DFT results

Calculations on Ta4AlC3 MAX phase with BEEF-vdW yield a lattice constant a of 3.099 Å and a lattice constant c of 24.718 Å. When it is measured, a = 3.08, c = 23.7 Å (MAX phase).
With HSEsol, we obtain for ZrCl4 (P2/c) an energy of formation of -1.99 eV per atom. In experiments on ZrCl4 (P2/c), the formation enthalpy is -980.5 kJ/mol, or -2.032 eV/atom (single crystal, 298 K).
Calculations on orthorhombic CrB with vdW-DF3-opt2 yield an energy of formation of -0.52 eV per atom. In experiments on it, the formation enthalpy is -75.31 kJ/mol (298 K).
With revPBE, we obtain for K2Hg(CN)4 (Fd-3m) a lattice constant a of 13.304 Å. In the lab, K2Hg(CN)4 (Fd-3m) shows a = 12.79 Å (H1_1 (spinel type), diffraction).